Calculated properties

Within r2SCAN+rVV10, ordered Cs2Se0.5S0.5 [P4/mmm] is found to have a G of 5.5 GPa, a Young's modulus of elasticity of 14.8 GPa, a negative ratio of transverse to axial strain of 0.34, a density ρ of 3.86 g cm⁻³, a K of 15.6 GPa and an elastic anisotropy index Aᵁ of 0.27. YOAt [P4/nmm] was studied in r2SCAN+rVV10, where its mean atomic volume equals 24.8 A^3/atom. Within HSE06 hybrid DFT, K2Cd2Te2Se [C2/m] is found to have a calculated energy gap of 2.27 eV. Within r2SCAN meta-GGA, Mg6RhZn [I4/mmm] is found to have an E_f of -0.18 eV/atom. Ba4BiSbO [I4mm] was studied in r2SCAN+rVV10, where its Sb 5s orbital occupancy per atom equals 1.8, its occupied Sb 5s band centre relative to the VBM equals -7.86 eV, its Sb 5p orbital occupancy per atom equals 4.9, its occupied Sb 5p band centre relative to the VBM equals -1.05 eV, its O 2p orbital occupancy per atom equals 5.3 and its occupied O 2p band centre relative to the VBM equals -2.91 eV. SrYGa [Pnma] was studied in r2SCAN meta-GGA, where its d_NN(Y–Ga) equals 2.96 angstrom and its d_NN(Sr–Ga) equals 3.26 angstrom. Within r2SCAN+rVV10, Cu3(SeO3)2Cl2 [C2/m] is found to have an electron effective mass m* of 1.60 m_0. RhPt6Ge [Fmmm] was studied in r2SCAN meta-GGA, where its d_NN(Pt–Ge) equals 2.72 angstrom, its minimum Pt–Pt interatomic distance equals 2.72 angstrom and its d_NN(Rh–Pt) equals 2.72 angstrom. Li2PbPuCl8 [P-1] was studied in r2SCAN+U, where its net spin moment equals 0.33 μB per atom. Within r2SCAN with spin–orbit coupling, Sr2V2O7 [Cmc21] is found to have a spin-orbit-induced spin splitting in the valence band of 0.00 meV and a spin splitting Δ_CB of 0.00 meV. Mg4Pd3As [R-3m] was studied in r2SCAN meta-GGA, where its mean atomic volume equals 16.6 A^3/atom. K3YSc2Se6 [C2/m] was studied in r2SCAN+rVV10, where its d_NN(Sc–Se) equals 2.75 angstrom, its d_NN(Y–Se) equals 2.85 angstrom and its d_NN(K–Se) equals 3.19 angstrom. Within r2SCAN meta-GGA, Ag2Cr2AsS6 [C2/m] is found to have an E_hull of 38 meV/atom, an E_coh of 3.57 eV/atom and a density ρ of 4.32 g cm⁻³. Within r2SCAN meta-GGA, ordered Sr1.5Ca1.5Pd2 [Amm2] is found to have a C11 of 54.6 GPa, a C12 of 29.1 GPa, a C13 of 28.8 GPa, a C22 of 65.4 GPa, a C23 of 23.9 GPa and a C33 of 70.9 GPa. Within r2SCAN meta-GGA, CoMn2Te4 [C2/m] is found to have a magnitude of the Co spin magnetic moment with spin-orbit coupling of 1.51 μ_B, a magnitude of the Mn spin magnetic moment with spin-orbit coupling of 4.06 μ_B and a net spin magnetic moment including spin–orbit interaction of 9.21 μB per formula unit. ZrIr5Al4 [P4/mmm] was studied in r2SCAN meta-GGA, where its compression modulus equals 243 GPa. Tl2WF6 [P2_1/c] was studied in r2SCAN+U, where its F 2p orbital occupancy per atom equals 5.6 and its occupied F 2p band centre relative to the VBM equals -4.96 eV. Ti4ZnGaN2 [P-6m2] was studied in r2SCAN meta-GGA, where its absorptive part of the interband relative permittivity at 3 eV equals 15 and its absorptive part of the interband relative permittivity at 5 eV equals 12. Within r2SCAN+rVV10, Ca3MgSc3Te8 [R-3m] is found to have a d_NN(Sc–Te) of 2.94 angstrom, a d_NN(Mg–Te) of 2.99 angstrom and a d_NN(Ca–Te) of 3.11 angstrom. AuIrBr4 [C2/c] was studied in r2SCAN+rVV10, where its Au 5d orbital occupancy per atom equals 9.7, its occupied Au 5d band centre relative to the VBM equals -2.30 eV, its Ir 5d orbital occupancy per atom equals 7.6, its occupied Ir 5d band centre relative to the VBM equals -2.19 eV, its Br 4p orbital occupancy per atom equals 5.2 and its occupied Br 4p band centre relative to the VBM equals -3.19 eV. Within r2SCAN+rVV10, Sr6TeSe5 [C2/m] is found to have a Bader partial charge averaged over Sr sites of 1.50 e, a Bader partial charge averaged over Te sites of -1.46 e and a Bader partial charge averaged over Se sites of -1.51 e. Within r2SCAN+rVV10, BaAgTe2Se4 [I-42m] is found to have a C_abs/V of a small sphere in water (400–700 nm) of 23 μm²/μm³ and a C_abs/V of a small sphere in water (700–1350 nm) of 7.4 μm²/μm³. Y2Ir2Al3 [C2/m] was studied in r2SCAN meta-GGA, where its Y 4d orbital occupancy per atom equals 2.0, its occupied Y 4d band centre relative to E_F equals -2.57 eV, its Ir 5d orbital occupancy per atom equals 8.2, its occupied Ir 5d band centre relative to E_F equals -3.01 eV, its Al 3p orbital occupancy per atom equals 2.2 and its occupied Al 3p band centre relative to E_F equals -3.32 eV. Within r2SCAN+rVV10, Sn3Te2S2 [C2/m] (remark: metallic, and in good metals electrons carry most of the heat) is found to have a bulk modulus divided by modulus of rigidity of 2.08, a longitudinal wave speed c_L of 3.26 km/s, a transverse sound velocity of 1.77 km/s, a Debye-averaged speed of sound of 1.97 km/s, a Debye temperature of 192 K and a κ_L,min of 0.40 W m-1 K-1.